First-principles data

The (001) surface plane of orthorhombic SrNi<sub>2</sub>P<sub>4</sub> (space group Fddd) (terminated by half a plane of Sr over 2 P) was studied in r2SCAN, where its isotropic part of the surface stress tensor (positive for tension) equals -1.3 N/m.